DFT results

2H-CuScO₂, -3% biaxial strain in the (0001) plane by DFT (PBEsol) -> mean electron mass 1.08 m_e
ordered CdS₀.₆Se₀.₄ [Cm], -1.5% biaxial strain in the (001) plane by DFT (r2SCAN) -> mean electron mass 0.12 m_e
Na₂CO₃ [P6₃/mmc] by DFT (PBE) -> mean electron mass 0.61 m_e
ordered In₀.₅Al₀.₅N [P3m1] by DFT (PBE) -> mean electron mass 0.15 m_e
SiC [P6̄m2], +1.2% biaxial strain in the (0001) plane by r2SCAN+rVV10 -> mean electron mass 0.41 m_e; vs observed: unstrained SiC (α, P63mc): electron mass = 0.6 m_e (averaged effective mass)
Cu₃TeS₃Cl [R3m], -2.4% biaxial strain in the (10-10) plane by LAK -> mean electron mass 0.83 m_e
YSc₂InN₄ [Pmm2], -2% biaxial strain in the (001) plane by DFT (r2SCAN) -> mean electron mass 0.30 m_e
Na₆S₅O [P3] by DFT (PBEsol) -> mean electron mass 0.39 m_e
AgBiO₂ [C2/m] by DFT (PBEsol) -> mean electron mass 0.36 m_e
rock-salt RbBr [Fm-3m] by PBE+D3(BJ)+SOC -> mean electron mass 0.39 m_e
W2MoO9 [P-3m1] by DFT (PBEsol) (remark: doubtful: the gap is so narrow that the bands may be inverted) -> mean electron mass 0.22 m_e
cubic BN, at 6 GPa by GFN1-xTB (tight binding) -> mean electron mass 0.89 m_e
SrPbHf2O6 [Amm2] by PW91 -> mean electron mass 0.77 m_e
ordered SnS₁.₇₅Se₀.₂₅ [R3m], -1% uniaxial strain along [0001] by DFT (PBE) -> mean electron mass 0.43 m_e
GeC [F4̄3m], on the lattice of SiC by SCAN -> mean electron mass 0.30 m_e
BaHfS₃ [P4mm] by WC -> mean electron mass 0.21 m_e
cubic CsO4Cl [F-43m], -1% uniaxial strain along [110] by DFT (r2SCAN) -> mean electron mass 0.56 m_e
ordered Si₀.₅Ge₂.₅N₄ [Pm], +1.5% shear strain between [010] and [001] by vdW-DF-cx -> mean electron mass 0.30 m_e
Sr₂AlBiO₆ [Fm3̄m], at 3 GPa by DFT (r2SCAN) -> mean electron mass 0.22 m_e
PbHgTe₂ [R3m], +2.4% biaxial strain in the (0001) plane by r2SCAN+D3(BJ) -> mean electron mass 0.23 m_e
β-Si3N4 [P63/m], at 15 GPa by GFN1-xTB (tight binding) -> mean electron mass 1.24 m_e; vs observed: Si3N4 (amorphous): electron mass = 0.5 m_e (film, approximate value)
ZrPtS₂Se₂, 2D form, +0.75% biaxial strain in its plane by DFT (LDA) -> mean electron mass 0.39 m_e
Sr2Ca2As2O [Cmm2], +2% biaxial strain in the (100) plane by rev-vdW-DF2 -> mean electron mass 0.28 m_e
Li₆Hf₂O₇ [C2/c], -1.2% uniaxial strain along [100] by DFT (PBE) -> mean electron mass 0.78 m_e
ordered W₀.₅Mo₀.₅Se₂ [Pmmn], +1% biaxial strain in the (010) plane, other dimensions held by PBE+D3(BJ) (remark: doubtful: the k-points may have missed a band edge, or a crossing of bands) -> mean electron mass 0.80 m_e
ordered SnS₀.₅Se₁.₅ [P3̄m1], +1% biaxial strain in the (0001) plane by GLLB-SC -> mean electron mass 0.38 m_e
WS₂, 2D form, -0.5% biaxial strain in its plane by GLLB-SC -> mean electron mass 0.32 m_e
SiC₇ [P4̄3m] by DFT (LDA) -> mean electron mass 0.43 m_e
Ga₃PAs₂ [Imm2] by DFT (r2SCAN) -> mean electron mass 0.06 m_e
InGa2AlS6 [Cm] by DFT (PBE) -> mean electron mass 0.19 m_e
ScNbO₄ [Cmmm], +1.2% shear strain between [100] and [001] by DFT (PBEsol) -> mean electron mass 0.82 m_e
Tl2CdTiTe4 [I-42m] by GLLB-SC -> mean electron mass 0.35 m_e